Fe2 Pt1 Ru1 (space group P4/mmm, no. 123) | GGA-PBEsol | volume: 12.8 Å³/atom
C1 N2 Ti3 (space group P-3m1, no. 164) | PET-OMAD-S (machine-learned potential) | lowest optical phonon at the zone centre (negative if imaginary): 190.0 cm⁻¹
AlN (aluminium nitride) (space group P-6m2, no. 187) | HSE06 | calculated band gap: 1.15 eV; vs expt.: AlN (phase not stated): band gap = 6.2 eV (extrapolated to 0 K, Varshni fit)
In1 N4 Sc2 Y1 (space group Pmmm, no. 47), +2% biaxial strain in the (100) plane | GGA-PBEsol | hole mass (harmonic mean over directions): 0.548 m_e | energy relative to the unstrained cell: 11.90 meV/atom | mean in-plane stress, positive in tension: 7.696 GPa
As1 Mo2 P1 (space group P-6m2, no. 187) | r²SCAN | density of states within about 0.2 eV of the Fermi level: 0.413 states/eV per atom | mean Fermi velocity: 5.874 10⁵ m/s
Mo1 N2 W1 (space group P-6m2, no. 187), P-6m2 order with 25% unlike pairs | r²SCAN | calculated band gap: 0.00 eV
C40 tantalum disilicide, -0.75% biaxial strain in the (11-20) plane | LDA | density of states within about 0.2 eV of the Fermi level: 0.332 states/eV per atom
Ge1 Sn2 Te3 (space group P-3m1, no. 164) | LDA | volume: 28.3 Å³/atom
Mg2 Nb1 O6 Sc1 (space group P4/mmm, no. 123) | GLLB-SC | mean electron effective mass: 0.55 m_e
Al2 C2 Hf3 Ti1 (space group P-3m1, no. 164), P-3m1 order with 17% unlike pairs | r²SCAN+rVV10 (remark: doubtful: it includes the strain energy of another functional's geometry) | energy relative to the P3m1 order: 0.089 meV/atom
Ga1 In1 O6 Zn3 (space group R3m, no. 160) | GGA-PBEsol | lattice constant a: 3.294 Å | lattice constant c: 41.47 Å | density: 6.096 g/cm³ | mean distance to the nearest neighbour: 1.975 Å | shortest distance from In to its first shell of neighbours: 2.188 Å | longest distance from In to its first shell of neighbours: 2.192 Å
orthorhombic SiSe2 (space group Ibam), +1.5% biaxial strain in the (100) plane | r²SCAN+D3(BJ) | calculated band gap: 2.07 eV; vs expt.: unstrained SiSe2 (phase not stated): band gap = 2.4 eV
B2 Co1 Cu1 Er1 (space group I-4m2, no. 119) | MACE-MPA-0 (machine-learned potential) | shear modulus (Hill average): 88.20 GPa | Young's modulus (Hill average): 222.5 GPa | elastic constant C11: 279.2 GPa | elastic constant C12: 112.1 GPa | elastic constant C13: 107.6 GPa | elastic constant C33: 202.3 GPa
Co6 Ge6 Ti1 (space group P6/mmm, no. 191) | rev-vdW-DF2 (remark: doubtful: it includes the strain energy of another functional's geometry) | formation energy: -0.31 eV/atom
Ge9 Si1 (space group R3m, no. 160), -1.5% biaxial strain in the (10-10) plane | GGA-PBE | volume: 22.9 Å³/atom
Mo1 S4 Ta1 (space group P-6m2, no. 187) | PBE+D3(BJ) (remark: without LO-TO splitting) | highest zone-center phonon frequency: 447 cm-1
cubic barium metastannate, started as Pm-3m | HSE06@PBE | calculated smallest direct gap: 2.947 eV; vs expt.: smallest direct gap = 3.5 eV (cubic perovskite, approximate)
layered lithium niobite, +3% biaxial strain in the (0001) plane, other dimensions held | GGA-PBE | hole mass (harmonic mean over directions): 0.593 m_e
Si4CSn3 (space group Pm), +3% uniaxial strain along [010] | r²SCAN | lattice constant a: 5.603 Å | lattice constant b: 3.985 Å | lattice constant c: 7.963 Å | density: 4.487 g/cm³ | mean distance to the nearest neighbour: 2.245 Å | shortest distance from Sn to its first shell of neighbours: 2.262 Å
In4 Ni3 Pt1 (space group R3, no. 146) | GGA-PBE | volume: 16.8 Å³/atom
YScAlN3 (space group I4mm), at 9 GPa | GGA-PBE | change in volume: -4.739 %
Ge3 N8 Sn3 (space group Cc, no. 9) | SevenNet-0 (machine-learned potential) | shear modulus (Hill average): 52.81 GPa | Young's modulus (Hill average): 138.2 GPa | Poisson's ratio (Hill average): 0.309 | Vickers hardness (empirical estimate): 7.974 GPa | longitudinal speed of sound in a polycrystal: 5.922 km/s | transverse speed of sound in a polycrystal: 3.115 km/s
β-tritin tetranitride (space group P6$_3$/m, no. 176), -3% uniaxial strain along [0001] | PET-MAD-S 1.6 (machine-learned potential) | volume: 16.5 Å³/atom
Ge3 S4 Se2 (space group P-1, no. 2) | PBE+D3(BJ) (remark: doubtful: the gap is so narrow that the bands may be inverted) | hole mass (harmonic mean over directions): 0.609 m_e